Computed values

[HSE06 with spin–orbit coupling] La2SiO4(CN2) (No. 14), free holes: maximum PF/τ at 300 K = 14 ×10¹⁰ W/(m K² s), maximum PF/τ at 600 K = 28 ×10¹⁰ W/(m K² s), maximum PF/τ at 900 K = 37 ×10¹⁰ W/(m K² s)
[HSE06 with spin–orbit coupling] HgZnS2 (Cm), electrons: maximum PF/τ at 300 K = 1.5 ×10¹⁰ W/(m K² s), maximum PF/τ at 600 K = 4.1 ×10¹⁰ W/(m K² s), maximum PF/τ at 900 K = 7.4 ×10¹⁰ W/(m K² s)
[HSE06 with spin–orbit coupling] cubic magnesium stannide, free holes: maximum PF/τ at 300 K = 6.6 ×10¹⁰ W/(m K² s), maximum PF/τ at 600 K = 24 ×10¹⁰ W/(m K² s), maximum PF/τ at 900 K = 50 ×10¹⁰ W/(m K² s)
[r²SCAN with spin–orbit coupling] ScNb3(PO4)6 (No. 146), n-type carriers (remark: The electrons are so heavy that they may hop rather than move in bands, which the calculation assumes): maximum PF/τ at 300 K = 5.9 ×10¹⁰ W/(m K² s), maximum PF/τ at 600 K = 5.6 ×10¹⁰ W/(m K² s), maximum PF/τ at 900 K = 5.0 ×10¹⁰ W/(m K² s)